Calculated properties

crystal  symmetry  system  theory  remark  result
amorphous In-Ga-Zn oxide (In:Ga:Zn = 5:1:3)  -  O atom (bonded to 3 In and 1 Zn; 2.70 Å from the defect) at an O vacancy holding two H (charge 0; as two H on metals; the missing O was bonded to 2 In, 1 Ga and 1 Zn; nearest metals Zn at 2.1 Å, Ga at 2.1 Å, In at 2.2 Å, In at 2.3 Å and In at 3.4 Å)  r2SCAN  such values missed their lab check; a learned potential made the glass  quadrupole coupling C_Q of ¹⁷O -3.97 MHz; field-gradient asymmetry η 0.67
V_O–2H complex near the Al2O3/cation-terminated In0.5Ga0.5As(001) interface  -  distance into In0.5Ga0.5As from interface 1: 0.1 Å (upper cation-terminated (001) face of In0.5Ga0.5As, Al2O3 overlayer)  HISS  one site in one model; not checked against measurements  passivation reaction energy (negative if exothermic) exchanging atoms with H2 molecules (Fermi level at mid-gap of In0.5Ga0.5As) -0.09 eV
(101)-oriented alpha-cristobalite SiO2 with a silanol number of 4.9 OH/nm2 (all single silanols)  -  reaction O-H* + BCl3 + NH3 → O-BCl2* + NH3·HCl (first ligand exchange), slab area 1.63 nm² per cell  RPBE//r2SCAN+rVV10  not checked against measurements  co-adsorption energy of both molecules before reaction (negative if bound) -0.07 eV; reaction energy (from the separated reactants to the adsorbed products, before desorption) -1.06 eV
tantalum interstitial in amorphous Ni55W45  -  seeded in the largest open-volume sites and relaxed, site-averaged  PBEsol on r2SCAN geometries  not checked against measurements; a learned potential made the glass  solution energy (against bulk Ta) -0.01 eV; solution energy at the easiest hop's saddle (against bulk Ta) 2.53 eV
SiH3N(CH3)2* → N(CH3)2* + SiH3* on CO-precovered (3.4 nm⁻²) Co/Si-terminated CoSi(100)  -  cell cross-section 1.17 nm^2  harmonic transition-state theory on RPBE//rev-vdW-DF2  only an estimate, as no saddle converged; may be too fast, as any rise to the separated fragments isn't counted  log10 of the reaction probability per collision from the gas (300 °C, if the layer doesn't block it) -8.0
CCCH2CC(O)O/Ir(100)  -  -  optB88-vdW//rev-vdW-DF2  the same calculation in rev-vdW-DF2 missed its lab check  formation energy (against CH4(g), H2O(g) and H2(g)) 5.57 eV
gas-phase dissociative electron attachment e⁻ + MgCp(NEt2) → Mg(NEt2) + Cp⁻  -  -  PBE0-D3(BJ)//ωB97X-D3(BJ)  not checked against measurements  thermochemical threshold energy at 0 K 1.77 eV
isolated neutral Si–W diatomic system  -  energies in the center-of-mass system, collision at zero impact parameter, lowest state found  scalar-relativistic CCSD(T)  not checked against measurements; lacks spin-orbit coupling, which matters here  distance of closest approach (at 10 eV) 1.518 Å; distance of closest approach (at 30 eV) 1.303 Å; distance of closest approach (at 100 eV) 1.037 Å
interstitial O in the near-interface region of the Al2O3/Al0.25Ga0.75N(0001) system  -  at 3.8 Å from interface 1 into amorphous Al2O3 (Al0.25Ga0.75N (0001), Ga face, against Al2O3), q = 0: bonded to 2 Al + 1 O, q = -2: bonded to 3 Al  r2SCAN  one site in one model; a metastable level in HSE06; the same calculation in HSE06 missed its lab check  transition level above valence band of Al0.25Ga0.75N (0/-1) 0.90 eV; transition level above valence band of Al0.25Ga0.75N (-1/-2) 0.97 eV
gas-phase oxidative addition Ir(EtCp)(CO) + H2O → IrH(EtCp)(OH)(CO)  -  -  r2SCAN-D4//ωB97X-D3(BJ)  the same calculation in ωB97M-V missed its lab check on activation energies; strong spin-orbit coupling is left out  activation enthalpy at 298 K (from separated reactants, triplet path) 99.9 kJ/mol
alpha-aluminium oxide  R-3c  complex of a calcium-on-aluminum substitution and a germanium-on-aluminum substitution, most favourable atomic arrangement for each defect charge  DD-r2SCAN  the supercell may bias an open shell's anisotropy; not checked against measurements  slope of the formation energy with tensile biaxial strain in the (001) plane (charge +1, Fermi level at the valence band top) -319 meV/%; slope of the formation energy with tensile strain under uniaxial stress along [100] (charge +1, Fermi level at the valence band top, minimum over orientations) -146 meV/%; slope of the formation energy with tensile strain under uniaxial stress along [100] (charge +1, Fermi level at the valence band top, maximum over orientations) -91 meV/%
(Ca, Sn)-codoped AlN in the rocksalt structure (12.5% and 12.5% of cation sites, respectively)  -  cell and ions relaxed to zero stress, single Al36Ca6Sn6N48 SQS cell  r2SCAN+rVV10  not checked against measurements  lattice constant a 4.237 Å
α-quartz germanium oxide  -  complex of a fluorine-on-oxygen substitution and a hydrogen interstitial, charge +1, spin 1/2, about C1 symmetry, nucleus: Ge with 3 O at 1.76 to 1.94 Å, part of the defect and with the most spin  DD-PBE0 on HSE06 geometries  this charge is never the stable one  quadrupole coupling eQVzz/h of ⁷³Ge -70.6 MHz; net spin on the atom (in its Voronoi cell) 0.489 electrons
dissociation of adsorbed BH3 into adsorbed BH2 and H on B-precovered Ru(10-15) (11.8 B atoms per nm²)  -  cell cross-section 1.35 nm^2  optB88-vdW//rev-vdW-DF2  not checked against measurements  reaction energy (each species adsorbed separately) -0.19 eV
cubic carbon  Fd-3m  substitutional mercury, charge +1, spin 3/2, about Td symmetry, nucleus: C with 4 C at 1.52 to 1.55 Å, 2.27 Å from the atom with the most spin, mean of 12 alike  HSE06  -  isotropic ¹³C hyperfine coupling a 10.5 MHz; axial ¹³C hyperfine coupling b (A∥ = a + 2b) 1.71 MHz; net spin on the atom (in its Voronoi cell) 0.037 electrons; net s spin on the atom (in its PAW sphere) 0.005 electrons; net p spin on the atom (in its PAW sphere) 0.024 electrons
OH(ads) on Rh(211) (1.7 CH3C5H4/nm² preadsorbed)  -  cell cross-section 1.78 nm^2  rev-vdW-DF2  the layer has a lower arrangement that the search missed  shortest bond from adsorbate O to surface Rh 2.09 Å; O-H bond length within the adsorbate 0.98 Å
monoclinic zirconium oxide  -  carbon-on-oxygen substitution, O site surrounded by 4 Zr atoms averaging 2.21 Å away, m_tot(q = +1) = 1 μB, m_tot(q = 0) = 0 μB, q = +1 not in its ground-state configuration  r2SCAN  one charge is never the lowest (negative U); such values missed their lab check  emission width at 0 K (electron capture at charge +1) 0.49 eV
cubic copper  Fm-3m  atomic silicon adsorbed on the (111) surface, silicon adsorbed in the middle of a 12.4 Å wide terrace of unreconstructed vicinal (557), coordinated to 4 Cu of that terrace, at a coverage of one per 7.6 Å of close-packed type-A step with a square microfacet  r2SCAN+rVV10 on rescaled PBEsol geometries  not checked against measurements  energy relative to its best terrace site 0.04 eV
Si (Fd-3m) with Ti on 3.12% of the Si sites (1.5×10²¹ cm⁻³)  -  periodic array of neutral dopants, at the undoped r2SCAN lattice, no spin-orbit coupling  r2SCAN  the same calculation in HSE06 missed its lab check; other states lie between the host-like edges  computed change in the band gap on doping (between the host-like band edges) 0.005 eV
Mo(110), with half a layer of O in threefold hollows (2×1)  -  surface Mo atom (bonded to O and 10 Mo, and to N of the adsorbate; 1.0 Å below the adsorbate-free surface's top heavy atom) beside intact adsorbed Ti(NMe2)4, coverage 0.89 per nm²  RPBE ΔSCF on r2SCAN+rVV10 geometries  its lab check passed, but had no case like this; at best metastable, as a reacted form is lower  core-level Mo 3d5/2 binding energy (from the Fermi level, calibrated to one measured line) 228.15 eV; core-level Mo 3d5/2 binding-energy shift (relative to the substrate's own line) 0.26 eV
aluminium nitride  -  complex of an yttrium-on-aluminum substitution and a hydrogen interstitial, charge +1, atom: Y with 5 N at 2.15 to 2.88 Å, part of the defect  r2SCAN ΔSCF  such values missed their lab check, which had only other elements  core-level Y 3d binding-energy shift (relative to Y on Al's site at charge 0) 1.10 eV; initial-state part of the Y 3d shift (relative to Y on Al's site at charge 0) 1.09 eV; final-state (screening) part of the Y 3d shift (relative to Y on Al's site at charge 0) 0.01 eV
SiF3N(CH3)2* → SiF2N(CH3)2* + F* on the Ni/Si-terminated NiSi(010) surface (lattice parameters b < a < c)  -  -  r2SCAN+rVV10//rev-vdW-DF2  not checked against measurements  reaction energy (each species adsorbed separately) -1.24 eV
tetragonal stannic oxide  P42/mnm  rutile-type structure, shear on (010) along [001], other stresses relaxed  r2SCAN  -  volume change (at 21% shear strain) 0.8 %; volume change (at 24.5% shear strain) 0.8 %; volume change (at 28% shear strain) 0.7 %; volume change (at 31.5% shear strain) 0.7 %; volume change (at 35% shear strain) 0.7 %; volume change (at 38.5% shear strain) 1.1 %
reaction Ni(EtCp)2(g) + 2 CH3OH(g) → Ni(s) + 2 HCHO(g) + 7 C2H2(g) + 4 H2(g)  -  -  RPBE//rev-vdW-DF2  this method missed its lab check, putting depositions too far uphill  electronic reaction energy 16.91 eV; reaction free energy with each gas at 1 bar (200 °C) 8.19 eV; reaction free energy with each gas at 1 bar (300 °C) 6.71 eV; reaction free energy with each gas at 1 bar (400 °C) 5.22 eV